Computed values

According to HSE06 on r2SCAN geometries, an In atom (bonded to 6 O; 3.57 Å from the defect) at an O vacancy (charge +2; the missing O was bonded to 2 In and 1 Ga; nearest metals Ga at 1.7 Å, In at 2.1 Å, In at 2.3 Å, In at 3.2 Å and Ga at 3.3 Å) in amorphous 3:1:1 indium-gallium-zinc oxide (remark: such values missed their lab check, which had only other elements; a learned potential made the glass; the sign means little, as η is near 1) has a ¹¹⁵In quadrupolar coupling constant C_Q of 225 MHz.

At the LAK on r2SCAN geometries level, an In atom (bonded to 6 O; 3.31 Å from the defect) at interstitial H (charge -1; as a hydroxyl; nearest metals Zn at 2.2 Å, In at 2.3 Å, In at 2.4 Å, In at 2.6 Å and Zn at 2.7 Å) in amorphous In-Zn oxide (In:Zn = 2:1) (remark: such values missed their lab check, which had only other elements; a learned potential made the glass; it may ionize in a larger cell; metals trap two of the electrons, and in HSE06 such forms are almost never as stable as charge +1; includes a lasting rearrangement of the glass) shows a ¹¹⁵In quadrupolar coupling constant C_Q of -107 MHz.

At the HSE06 on r2SCAN geometries level, an In atom (bonded to 6 O; to 5 O without the defect; 3.61 Å from the defect) at interstitial H (charge -1; as H on metal; nearest metals Ga at 1.6 Å, In at 2.4 Å, In at 3.1 Å, In at 3.3 Å and Ga at 3.6 Å) in amorphous indium-gallium oxide (3:1 In:Ga) (remark: such values missed their lab check, which had only other elements; a learned potential made the glass; usually not the lowest form at this charge; includes a lasting rearrangement of the glass) shows a ¹¹⁵In quadrupolar coupling constant C_Q of 226 MHz.

According to r²SCAN, an In atom (bonded to 6 O and 1 H; to 6 O without the defect; 2.04 Å from the defect) at interstitial H (charge -1; as H on metal; nearest metals Zn at 1.6 Å, In at 2.0 Å, In at 2.7 Å, Zn at 2.7 Å and Zn at 2.8 Å) in amorphous indium-zinc oxide (1:1 In:Zn) (remark: such values missed their lab check, which had only other elements; a learned potential made the glass; usually not the lowest form at this charge; includes a lasting rearrangement of the glass) has a ¹¹⁵In quadrupolar coupling constant C_Q of -114 MHz and a η<sub>Q</sub> of 0.88.

According to LAK on r2SCAN geometries, an In atom (bonded to 5 O; 3.95 Å from the defect) at interstitial H (charge +1; as a hydroxyl; nearest metals Ga at 2.4 Å, Ga at 2.4 Å, In at 2.8 Å, In at 2.9 Å and Ga at 3.0 Å) in amorphous indium-gallium oxide (1:1 In:Ga) (remark: such values missed their lab check, which had only other elements; a learned potential made the glass; includes a lasting rearrangement of the glass; the sign means little, as η is near 1) has a ¹¹⁵In quadrupolar coupling constant C_Q of -188 MHz.

At the LAK on r2SCAN geometries level, an In atom (bonded to 6 O at 2.08 to 2.47 Å) in amorphous 2:3:1 indium-gallium-zinc oxide (defect-free, quenched sample 8) (remark: such values missed their lab check, which had only other elements; a learned potential made the glass) shows a ¹¹⁵In quadrupolar coupling constant C_Q of -250 MHz.

According to r2SCAN with semicore states, an In atom (bonded to 5 O at 2.04 to 2.19 Å) in amorphous 10:1:1 indium-gallium-zinc oxide (defect-free, quenched sample 5) (remark: such values missed their lab check, which had only other elements; a learned potential made the glass) has a ¹¹⁵In quadrupolar coupling constant C_Q of -179 MHz.

According to r²SCAN, an In atom (bonded to 6 O; to 5 O without the defect; 2.28 Å from the defect) at an O vacancy holding two H (charge +2; as one H on metal and a hydroxyl; the missing O was bonded to 2 In and 1 Ga; nearest metals Ga at 1.9 Å, In at 2.3 Å, In at 2.4 Å, In at 3.4 Å and Ga at 3.5 Å) in amorphous indium-gallium oxide (1:2 In:Ga) (remark: such values missed their lab check, which had only other elements; a learned potential made the glass; includes a lasting rearrangement of the glass) has a ¹¹⁵In quadrupolar coupling constant C_Q of -281 MHz and a η<sub>Q</sub> of 0.45.

According to r²SCAN, an In atom (bonded to 6 O; 2.71 Å from the defect) at an O vacancy holding two H (charge +2; as one H on metal and a hydroxyl; the missing O was bonded to 3 In and 1 Zn; nearest metals In at 2.1 Å, In at 2.3 Å, Zn at 2.3 Å, In at 2.6 Å and Ga at 3.3 Å) in amorphous 4:1:1 indium-gallium-zinc oxide (remark: such values missed their lab check, which had only other elements; a learned potential made the glass) has a ¹¹⁵In quadrupolar coupling constant C_Q of -146 MHz and a η<sub>Q</sub> of 0.62.

According to r²SCAN, an In atom (bonded to 6 O; 2.88 Å from the defect) at interstitial H (charge -1; as a hydroxyl; nearest metals In at 2.6 Å, In at 2.7 Å, In at 2.7 Å, In at 2.8 Å and In at 2.9 Å) in In<sub>2</sub>O<sub>3</sub> in the amorphous phase (remark: such values missed their lab check, which had only other elements; a learned potential made the glass; it may ionize in a larger cell; metals trap two of the electrons, and in HSE06 such forms are almost never as stable as charge +1; includes a lasting rearrangement of the glass) has a ¹¹⁵In quadrupolar coupling constant C_Q of -181 MHz and a η<sub>Q</sub> of 0.76.

According to HSE06 on r2SCAN geometries, an In atom (bonded to 5 O; 3.17 Å from the defect) at interstitial H (charge -1; as H on metal; nearest metals Zn at 1.7 Å, Zn at 1.7 Å, In at 3.2 Å, In at 3.2 Å and Zn at 3.5 Å) in amorphous 2:1:2 indium-gallium-zinc oxide (remark: such values missed their lab check, which had only other elements; a learned potential made the glass; usually not the lowest form at this charge) has a ¹¹⁵In quadrupolar coupling constant C_Q of 323 MHz.

According to r²SCAN, an In atom (bonded to 6 O; 3.21 Å from the defect) at an O vacancy holding one H (charge -1; as H on metal; the missing O was bonded to 1 In and 2 Ga; nearest metals Ga at 1.7 Å, Ga at 1.9 Å, In at 1.9 Å, In at 3.2 Å and In at 3.3 Å) in amorphous indium-gallium oxide (2:1 In:Ga) (remark: such values missed their lab check, which had only other elements; a learned potential made the glass; it may ionize in a larger cell; metals trap two of the electrons, and in HSE06 such forms are almost never as stable as charge +1) has a ¹¹⁵In quadrupolar coupling constant C_Q of -195 MHz and a η<sub>Q</sub> of 0.02.

According to HSE06 on r2SCAN geometries, an In atom (bonded to 6 O; 2.69 Å from the defect) at interstitial H (charge +1; as a hydroxyl; nearest metals Zn at 2.4 Å, Zn at 2.5 Å, Zn at 2.6 Å, Zn at 2.7 Å and In at 2.7 Å) in amorphous indium-zinc oxide (1:2 In:Zn) (remark: such values missed their lab check, which had only other elements; a learned potential made the glass) has a ¹¹⁵In quadrupolar coupling constant C_Q of -196 MHz.

According to r²SCAN, an In atom (bonded to 5 O; 3.89 Å from the defect) at an O vacancy (charge 0; the missing O was bonded to 3 In; nearest metals In at 1.7 Å, In at 1.8 Å, In at 2.1 Å, In at 3.5 Å and In at 3.8 Å) in amorphous In-Zn oxide (In:Zn = 5:1) (remark: such values missed their lab check, which had only other elements; a learned potential made the glass; it may ionize in a larger cell) has a ¹¹⁵In quadrupolar coupling constant C_Q of 160 MHz and a η<sub>Q</sub> of 0.80.

According to HSE06 on r2SCAN geometries, an In atom (neighbours O at 2.15, 2.17, 2.19, 2.40 and 2.59 Å; H at 1.71 Å; nearest metal Zn at 3.00 Å; 1.71 Å from the defect) at an O vacancy holding one H (charge -1; as H on metal; the missing O was bonded to 1 In and 2 Ga; nearest metals Ga at 1.7 Å, Ga at 1.8 Å, In at 2.4 Å, Zn at 2.8 Å and Zn at 3.2 Å) in amorphous InGaZnO4 (remark: such values missed their lab check, which had only other elements; a learned potential made the glass; metals trap two of the electrons, and in HSE06 such forms are almost never as stable as charge +1) has a ¹¹⁵In quadrupolar coupling constant C_Q of -472 MHz and a η<sub>Q</sub> of 0.66.

According to r²SCAN, an In atom (bonded to 6 O; 2.48 Å from the defect) at an O vacancy (charge +2; the missing O was bonded to 3 In and 1 Zn; nearest metals In at 2.3 Å, In at 2.3 Å, Zn at 2.5 Å, In at 2.5 Å and Ga at 3.4 Å) in amorphous In-Ga-Zn oxide (In:Ga:Zn = 3:2:1) (remark: such values missed their lab check, which had only other elements; a learned potential made the glass; includes a lasting rearrangement of the glass) has a ¹¹⁵In quadrupolar coupling constant C_Q of 255 MHz and a η<sub>Q</sub> of 0.25.

According to r2SCAN with semicore states, an In atom (bonded to 6 O at 2.11 to 2.30 Å) in amorphous 5:1:6 indium-gallium-zinc oxide (defect-free, quenched sample 6) (remark: such values missed their lab check, which had only other elements; a learned potential made the glass) has a ¹¹⁵In quadrupolar coupling constant C_Q of -216 MHz.

According to r2SCAN with semicore states, an In atom (bonded to 6 O at 2.05 to 2.60 Å) in amorphous 2:1:1 indium-gallium-zinc oxide (defect-free, quenched sample 8) (remark: such values missed their lab check, which had only other elements; a learned potential made the glass) has a ¹¹⁵In quadrupolar coupling constant C_Q of -224 MHz.

According to HSE06 on r2SCAN geometries, an In atom (bonded to 6 O; 2.64 Å from the defect) at an O vacancy holding two H (charge +2; as one H on metal and a hydroxyl; the missing O was bonded to 1 In, 1 Ga and 1 Zn; nearest metals Zn at 1.9 Å, Ga at 2.1 Å, In at 2.9 Å, Ga at 3.3 Å and Ga at 3.3 Å) in amorphous 1:2:1 indium-gallium-zinc oxide (remark: such values missed their lab check, which had only other elements; a learned potential made the glass) has a ¹¹⁵In quadrupolar coupling constant C_Q of 215 MHz.

According to LAK on r2SCAN geometries, an In atom (bonded to 5 O; 2.68 Å from the defect) at interstitial H (charge -1; as H on metal; nearest metals Zn at 1.7 Å, In at 1.9 Å, In at 2.7 Å, In at 3.3 Å and Ga at 3.3 Å) in amorphous 5:1:3 indium-gallium-zinc oxide (remark: such values missed their lab check, which had only other elements; a learned potential made the glass; usually not the lowest form at this charge) has a ¹¹⁵In quadrupolar coupling constant C_Q of 265 MHz.

According to r²SCAN, an In atom (bonded to 6 O; 2.30 Å from the defect) at an O vacancy (charge +2; the missing O was bonded to 1 In and 3 Zn; nearest metals Zn at 2.3 Å, In at 2.3 Å, Zn at 2.6 Å, Zn at 2.7 Å and Zn at 2.7 Å) in amorphous indium-zinc oxide (1:3 In:Zn) (remark: such values missed their lab check, which had only other elements; a learned potential made the glass) has a ¹¹⁵In quadrupolar coupling constant C_Q of 102 MHz and a η<sub>Q</sub> of 0.78.

According to HSE06 on r2SCAN geometries, an In atom (bonded to 5 O and 1 H; to 6 O without the defect; 2.01 Å from the defect) at an O vacancy holding one H (charge +1; as H on metal; the missing O was bonded to 1 In and 2 Ga; nearest metals Ga at 2.0 Å, In at 2.1 Å, Ga at 3.0 Å, Ga at 3.1 Å and Ga at 3.6 Å) in amorphous In-Ga oxide (In:Ga = 1:5) (remark: such values missed their lab check, which had only other elements; a learned potential made the glass) has a ¹¹⁵In quadrupolar coupling constant C_Q of 219 MHz.